Crystal & System & Functional & Remark & In-Cl distance at the transition state (a bond that the reaction forms) [Å] & Cl-Cl distance at the transition state (a bond that the reaction breaks) [Å] & Lower bound on the transition state's imaginary frequency [cm-1] \\
\hline
bare (110) facet of InAs & etch step *InCl + Cl2(g) → *InCl-Cl + Cl (on 1 As), where Cl is shared with In (Cl2 splitting its Cl-Cl bond; once the site has reacted with 1 Cl2), 1.57 nm² surface cell & r²SCAN+rVV10 & the saddle covers only a later part of the step & 3.00 & 3.40 & 52 \\